Simulation summary

| crystal | symmetry | system | functional | electron affinity [eV] |
|---|---|---|---|---|
| gallium(III) sulfide (Ga₂S₃) | R3̄m | (011̄5) face, top layer S, then Ga₂S, from the bulk band edges | DFT-HSE06 | 5.2 |
| Ag2CuPS4 | I-4 | (112) surface, ending in S over 2 S, from the bulk band edges | DFT-HSE06 | 4.1 |